First-principles data

- rupture of the Si–N bond of Si(NHSiH3)2(NH2)-NHSiH3 (a molecular model of silicon nitride) by the OH⁻ anion together with the N(CH3)4⁺ cation in water, explicit solvation by 3 extra waters, 1 molar etchant in preassociated form, associative channel: PBE0-D3(BJ)/SMD//B3LYP-D4 (remark: this method missed its lab check; ωB97M-V's Si-N barriers are far below those from measured etch rates) activation free energy at 25 °C (largest rise from the reactants or any earlier minimum) 47.6 kJ mol⁻¹, log₁₀(k_TST/s⁻¹) per bond (25 °C, [preassociated etchant] = 1 M) 4.4
- normal spinel MgAl2O4, point defect Co_i: DD-RSH-CAM (remark: a lower state may be missing; this method missed its lab check on levels) zero-phonon line for hole capture in charge state +1 6.36 eV, structural relaxation energy after a defect of charge +1 captures a hole 1.39 eV, ⟨ħω⟩ (h⁺ capture, initial q = +1) 86 meV, Huang–Rhys factor (lower bound) for hole capture in the +1 charge state 16.1, classical activation energy for non-radiative capture of a hole by the defect with charge +1 4.44 eV, E_em (radiative h⁺ capture, initial charge +1) 4.97 eV
- clean MgO(100) slab, C atom (bonded to 3 H and N; one of 8 alike) of intact adsorbed Zr(NMe2)4, θ = 0.71 nm⁻²: PBEsol ΔSCF on r²SCAN+rVV10 geometries (remark: its lab check passed, but had no case like this) C 1s core ionization energy (relative to the vacuum level of the surface with no adsorbate, calibrated using one experimental peak) 290.01 eV
- α-cristobalite SiO2(101) surface with a coverage of 4.9 Cl/nm², etch step (*O)2SiCl2 + Cl2(g) → (*O)SiCl3 + *OCl (Cl2 breaking the Si-O back bond; once the site has reacted with 1 HCl), 1.63 nm² surface cell: r²SCAN+rVV10 zero-point contribution to the activation barrier measured from the adsorbed reactant -0.01 eV, zero-point correction to the barrier measured from the separated reactants 0.00 eV, ZPE correction to the reactant adsorption energy 0.02 eV, ZPE correction to the reaction energy (separated reactants → product) 0.02 eV
- amorphous Ga2O3, O atom (bonded to 3 Ga at 1.86 to 1.96 Å), defect-free, quenched sample 6: r2SCAN (remark: such values missed their lab check; a learned potential made the glass) ¹⁷O C_Q 5.96 MHz, η_Q 0.82
- surface-hydroxylated m-ZrO2(-111) (4.5 OH_br/nm²), surface Zr atom (bonded to 6 O, and to Cl of the adsorbate; 1.6 Å below the adsorbate-free surface's top heavy atom) beside the adsorbed product of the step O-H* + SiH2Cl2 → O-SiH2Cl* + HCl, θ = 0.75 nm⁻²: HSE06 ΔSCF on r²SCAN+rVV10 geometries (remark: its lab check passed, but had no case like this; its calibration, in a metal, may not carry over; the product may have lower forms; less sure for a transition metal in a compound) Zr 3d5/2 core ionization energy (relative to the vacuum level of the surface with no adsorbate, calibrated using one experimental peak) 186.13 eV
- gaseous BCl2(NiPr2), name: dichloro(diisopropylamino)borane: ωB97M-V//ωB97X-D3(BJ) (remark: the ion is at best metastable) B 2p character of the excess-electron orbital in the relaxed anion 47 %, Cl 3p character of the excess-electron orbital in the relaxed anion 18 %, B 2s character of the excess-electron orbital in the relaxed anion 15 %, portion of the geometry-optimised anion's extra-electron orbital falling outside the shells occupied in the free atoms 12 %, rms radius of the anion orbital holding the extra electron after geometry relaxation 1.9 Å
- zinc-blende GaP (No. 216), point defect Pd_Ga, charge 0, spin 3/2, about Td symmetry, nucleus: Ga with 4 P at 2.36 Å, 5.45 Å from the atom with the most spin, mean of 6 alike: DD-PBE0 on HSE06 geometries (remark: the ground state is unsure; the isotropic part lacks core polarization) isotropic hyperfine parameter a(⁶⁹Ga) 0.38 MHz, axial hyperfine coupling constant b of ⁶⁹Ga (with A∥ = a + 2b) 0.09 MHz